Y5W2S12 [C2/m] by GGA-PBEsol → calculated band gap 0.0 eV
trigonal Ag₂TeI₆ [P3̄1m], freestanding sheet, 2-layer stack by PBEsol+D3(BJ) → calculated band gap 1.4 eV